Computed values

one Ne atom on free-standing graphene with a trivacancy by r2SCAN+rVV10 (remark: r2SCAN+rVV10 missed its lab check on the few such cases measured; assumes that the spin changes freely) => activation energy for permeation from the physisorbed state 2.71 eV